First-principles data

* Tl5Br4I [I4/mmm], (110) face, t_film = 10.0 Å: DFT-HSE06 theoretical smallest direct gap 3.036 eV
* gallium monoxide (GaO) [Immm], (100) face, t_film = 9.8 Å: DFT-HSE06 theoretical smallest direct gap 1.883 eV
* LaCO [C2/m], (010) face, t_film = 4.0 Å: HSE06+D3(BJ) theoretical smallest direct gap 4.956 eV
* CsCaInBr6 [P312], (11-20) face, t_film = 3.6 Å: r²SCAN+D4 theoretical smallest direct gap 3.247 eV
* phosphonium bromide (PH4Br) [P4/nmm], 2D form, 1 monolayer: r²SCAN+D3(BJ) theoretical smallest direct gap 4.938 eV
* InGa2BAs4 [R3m], (11-20) face, t_film = 5.9 Å: r²SCAN+D3(BJ) theoretical smallest direct gap 0.359 eV
* YFBr2 [P6_3/mmc]: HSE06+D3 theoretical smallest direct gap 5.115 eV
* Cs2SnCl3Br [I4mm]: DFT-HSE06 theoretical smallest direct gap 2.182 eV, hole mass (harmonic mean over directions) 0.236 m_e